crystal & symmetry & theory & remark & formation energy per atom [eV per atom] & experiment \\
\hline
ZrTiZn & I4mm, tetragonal & r2SCAN & - & -0.17 & - \\
Cs2KRbAu4Se4 & Imm2 & r2SCAN & - & -0.87 & - \\
Al₂S₂Se & I4₁md, tetragonal & optB88-vdW & - & -1.21 & - \\
CGe₄Si & P3m1, trigonal & MS2 & - & 0.44 & - \\
YNiP₂ & I4̄m2, tetragonal & SevenNet-0 (machine-learned potential) & - & -1.06 & - \\
BaSrCd2F8 & Cm & r2SCAN+D3(BJ) & doubtful: it includes the strain energy of another functional's geometry & -3.31 & - \\
In5PSb4 & Imm2 & PBEsol+D3(BJ) & doubtful: it includes the strain energy of another functional's geometry & 0.01 & - \\
Li₃NbO₄ (lithium orthoniobate) & I4̄2m, tetragonal & GAM & - & -2.15 & - \\
WNb₂ & P1̄, triclinic & MACE-MPA-0 (machine-learned potential) & - & -0.03 & - \\
Ag₂CdSiSe₂Te₂ & C2, monoclinic & SCAN+rVV10 & doubtful: it includes the strain energy of another functional's geometry & -0.25 & - \\
BeCdGe₂P₄ & I4̄, tetragonal & PBEsol+D3 & doubtful: it includes the strain energy of another functional's geometry & -0.18 & - \\
NbWTi₂Si₄ & Pmm2, orthorhombic & PET-MAD-S 1.6 (machine-learned potential) & - & -0.30 & - \\
Nb₂N (diniobium nitride) & Pnnm, orthorhombic & PBEsol & - & -1.04 & Nb2N (phase not stated): formation enthalpy = -59.9 kcal/mol, or -0.866 eV/atom (298 K) \\
MgZr₂C & R3̄m, rhombohedral & PET-OMAD-S (machine-learned potential) & - & -0.54 & - \\
Sc₂PdAu₃ & P4mm, tetragonal & r2SCAN & - & -0.89 & - \\
NbWB₂ & Amm2, orthorhombic & r2SCAN & - & -0.64 & - \\
VS (vanadium monosulfide) & P6̄m2, hexagonal & LDA & - & -1.18 & VS (phase not stated): formation enthalpy = -188 kJ/mol (298 K) \\
Zr₄GaSiC₂ & P6̄m2, hexagonal & PBEsol & - & -0.83 & - \\
Ag₂ScPd₂ & C2/m, monoclinic & PBEsol & - & -0.46 & - \\
Y2Pt2Au & Immm & PET-OMat-S (machine-learned potential) & - & -1.09 & - \\
MnCo₅Pt₂ & I4/mmm, tetragonal & MS-B86bl & doubtful: it includes the strain energy of another functional's geometry & -0.20 & - \\
CoPdCu & Imm2, orthorhombic & r2SCAN & - & 0.05 & - \\
TiMo₃C₂N₂ & I4/mmm, tetragonal & r2SCAN-L & doubtful: it includes the strain energy of another functional's geometry & -0.44 & - \\
HfTa₃CN₃ & Pm3̄m, cubic & LDA & - & -1.37 & - \\